First-principles data

tetragonal GeTe2 [I41/acd, No. 142] / r2SCAN / net moment 0.0 μB/atom
trigonal BiSbTe4 [P3m1, No. 156] / r2SCAN / net moment 0.0 μB/atom
tetragonal calcium yttrium silicide (CaYSi4) [I-4m2, No. 119] / r2SCAN / net moment 0.0 μB/atom
BaMgHgSb2 [Pnma] / HSE06+D3 / net moment 0.0 μB/atom
trigonal bismuth tin sulfide (Bi2Sn2S5) [P-3m1, No. 164] / r2SCAN+rVV10 / net moment 0.0 μB/atom
monoclinic sodium actinium oxide (NaAcO2) [P21/c, No. 14] / r2SCAN+rVV10 / net moment 0.0 μB/atom
rhombohedral ordered Ge0.25Si0.75 [R-3m, No. 166] / r2SCAN / net moment 0.0 μB/atom
Na3BO3 [P63/m] / r2SCAN / net moment 0.0 μB/atom
cubic copper zinc silicide (Cu9Zn2Si2) [I-43m, No. 217] / r2SCAN / net moment 0.0 μB/atom
orthorhombic GaSCl [Pnnm, No. 58] / HSE06+D3 / net moment 0.0 μB/atom
rhombohedral protactinium oxide (Pa2O5) [R-3m, No. 166] / HSE06 / net moment 0.0 μB/atom
Ti3AlB8 [P6/mmm] / r2SCAN / net moment 0.0 μB/atom
Ba3Y4O9 [R32] / r2SCAN / net moment 0.0 μB/atom
rhombohedral RbBaTiTaO6 [R3m, No. 160] / r2SCAN / net moment 0.0 μB/atom
monoclinic Si3PON5 [Pc, No. 7] / r2SCAN / net moment 0.0 μB/atom
Zr2Ge [I4/mcm] / PBEsol / net moment 0.0 μB/atom